C1 Ga1 Nb2 [R3m, no. 160]; r²SCAN; resistivity at 300 K (a): 15 μΩ cm; resistivity at 300 K (c): 76 μΩ cm
Ag2 Ba1 Ge2 [I4/mmm, no. 139]; r²SCAN; resistivity at 300 K (a): 22 μΩ cm; resistivity at 300 K (c): 12 μΩ cm
Ge2 Zr1 [Cmcm, no. 63]; r²SCAN; resistivity at 300 K (a): 20 μΩ cm; resistivity at 300 K (b): 76 μΩ cm; resistivity at 300 K (c): 20 μΩ cm [experiment: resistivity = 410 μΩ cm (298 K), resistivity = 126 μΩ cm (polycrystal, hot-pressed)]
Cr1 Te2 Tl1 [P-3m1, no. 164]; GGA-PBEsol; resistivity at 300 K (a): 120 μΩ cm; resistivity at 300 K (c): 320 μΩ cm
Ca1 Zn2 [P63/mmc, no. 194]; r²SCAN; resistivity at 300 K (a): 24 μΩ cm; resistivity at 300 K (c): 22 μΩ cm
B1 Sn3 Zr5 [P63/mcm, no. 193]; PBEsol + spin-orbit coupling; resistivity at 300 K (a): 130 μΩ cm; resistivity at 300 K (c): 32 μΩ cm
Zr6RuSb2 [P-62m]; PBEsol + spin-orbit coupling; resistivity at 300 K (a): 170 μΩ cm; resistivity at 300 K (c): 55 μΩ cm
CaC2-type LuC2 [I4/mmm]; r²SCAN; resistivity at 300 K (a): 18 μΩ cm; resistivity at 300 K (c): 9.4 μΩ cm
beta-MoB2 [R-3m, no. 166]; r²SCAN; resistivity at 300 K (a): 13 μΩ cm; resistivity at 300 K (c): 6.5 μΩ cm [experiment: MoB2 (hexagonal, P6/mmm): resistivity = 45 μΩ cm; MoB2 (phase not stated): resistivity = 45 μΩ cm (293 K)]
Ti3C2N [Immm]; r²SCAN; resistivity at 300 K (a): 13 μΩ cm; resistivity at 300 K (b): 12 μΩ cm; resistivity at 300 K (c): 14 μΩ cm
B1 Fe6 Ga2 [P-62m, no. 189]; GGA-PBEsol; resistivity at 300 K (a): 26 μΩ cm; resistivity at 300 K (c): 15 μΩ cm
P1 S1 Y2 [R-3m, no. 166]; r²SCAN; resistivity at 300 K (a): 14 μΩ cm; resistivity at 300 K (c): 16 μΩ cm
CaPd2Al3 [P6/mmm]; r²SCAN; resistivity at 300 K (a): 29 μΩ cm; resistivity at 300 K (c): 12 μΩ cm
La1 Pd1 Sb2 [P4/nmm, no. 129]; r²SCAN; resistivity at 300 K (a): 70 μΩ cm; resistivity at 300 K (c): 410 μΩ cm
Hf1 Ta2 [P63/mmc, no. 194]; PBEsol + spin-orbit coupling; resistivity at 300 K (a): 88 μΩ cm; resistivity at 300 K (c): 150 μΩ cm
Bi1 Pd1 [P63/mmc, no. 194]; r²SCAN; resistivity at 300 K (a): 10 μΩ cm; resistivity at 300 K (c): 13 μΩ cm